compound; space group; case; method; remark; result
W3GeSi5; Fmm2; -; PET-OMat-S (machine-learned potential); without LO-TO splitting; ω_max(Γ) 415 1/cm
ordered Sn1.5Si1.5N4; Pm, no. 6; -; DFT (PBEsol); -; average electron effective mass 0.29 m_0
Co3Se4; C2/m; (001) surface, 10.6 Å film; DFT-LDA; -; "DOS near E_F (about ±0.2 eV) 0.929 states/eV per atom; largest atomic spin magnetic moment 0.000 μ_B"
ordered InAs0.8Sb0.2; Cm, no. 8; -; HSE06+D3(BJ); -; theoretical energy gap between occupied and unoccupied states 0.111 eV